{"formula": "bare (010) β-Ga2O3", "case": "surface Ga atom (bonded to 3 O, and to N of the adsorbate; 0.2 Å below the adsorbate-free surface's top heavy atom) beside reacted trisilylamine (split into H8NSi3 (on Ga and O) and H (on Ga)), coverage 0.73 × 10¹⁴ cm⁻²", "xc": "HSE06 ΔSCF on r2SCAN+rVV10 geometries", "remark": "its lab check passed, but had no case like this; the surface is metastable, as it has a lower form; other products may be lower", "ΔE_B(Ga 2p3/2) relative to the substrate line [eV]": 0.04}